| Crystal | Symmetry | Case | Method | Remark | Result |
|---|---|---|---|---|---|
| monoclinic TaTe₂ | C2/m, no. 12 | uniaxial [100] strain of -3% | LDA | - | mean density of states in a window of roughly ±0.2 eV centred on E_F 0.362 states/eV per atom |
| rhombohedral SnPt₂Cr₂Sb | R3m, no. 160 | - | SCAN | not the ground state | mean density of states in a window of roughly ±0.2 eV centred on E_F 0.809 states/eV per atom; spin polarization near the Fermi level 36.00 %; maximum site-projected spin moment 3.469 Bohr magnetons |
| trigonal NiCo₂V₃Si₃ | P3m1, no. 156 | uniaxial [11̄00] strain of -0.8% | GGA-PBE | - | mean density of states in a window of roughly ±0.2 eV centred on E_F 0.538 states/eV per atom; spin polarization near the Fermi level 14.11 %; maximum site-projected spin moment 0.254 Bohr magnetons; strain energy 0.597 meV/atom; uniaxial tensile stress (negative in compression) -1.791 GPa |
| HfTe2 | - | sheet | LDA | - | mean density of states in a window of roughly ±0.2 eV centred on E_F 0.309 states/eV per atom |
| trigonal Ni₂Ir₃RuSi₃ | P3m1, no. 156 | uniaxial [0001] strain of -2% | r²SCAN+rVV10 | - | mean density of states in a window of roughly ±0.2 eV centred on E_F 0.653 states/eV per atom |
| hexagonal Ru₃LaSi₂ | P6/mmm, no. 191 | uniaxial [0001] strain of +3% | r²SCAN+SOC | doubtful: it relaxed to a cell whose proportions differ from the given one's by over 8% | mean density of states in a window of roughly ±0.2 eV centred on E_F 0.530 states/eV per atom; strain energy 8.378 meV/atom; uniaxial tensile stress (negative in compression) 3.307 GPa |
| CsCl-type AuLu | - | biaxially strained by +3% in the (001) plane | LDA | doubtful: the k-mesh, or the interpolation on it, may be too coarse | mean density of states in a window of roughly ±0.2 eV centred on E_F 0.510 states/eV per atom |
| hexagonal OsTiP | P6̄2m, no. 189 | (101̄0) plane strained biaxially by -3%, remaining dimensions unchanged | GGA-PBE | doubtful: the average over energy may be far from the value at the Fermi level itself, and can even change the other way | mean density of states in a window of roughly ±0.2 eV centred on E_F 0.692 states/eV per atom |
| hexagonal MoTaS₂Te₂ | P6̄m2, no. 187 | uniaxial [0001] strain of -0.8% | rev-vdW-DF2 | - | mean density of states in a window of roughly ±0.2 eV centred on E_F 0.737 states/eV per atom; strain energy 0.372 meV/atom; uniaxial tensile stress (negative in compression) -0.459 GPa |
| TaP | P-6m2 | -2.25% biaxial strain in the (11-20) plane, other dimensions held | r²SCAN+rVV10 | - | mean density of states in a window of roughly ±0.2 eV centred on E_F 0.139 states/eV per atom |
| TaTiO4 | Cmmm | on the lattice of TaNbO4 | LDA | - | mean density of states in a window of roughly ±0.2 eV centred on E_F 0.496 states/eV per atom |
| Re2S3Se | - | sheet | RPBE | - | mean density of states in a window of roughly ±0.2 eV centred on E_F 0.256 states/eV per atom |